Na3Sr3P2Sb (P31m), C on the P site (C_P), 1 of 6 replaced by r²SCAN => net spin moment of the cell 1.001 μB, largest spin moment on one atom 0.429 μB
WMo2VS8 (P3m1), neutral S vacancy (Vac_S) (site 2 of 8), 36-atom simulation cell by HSE06+D3(BJ) => net spin moment of the cell 1 μB, largest spin moment on one atom 0.306 μB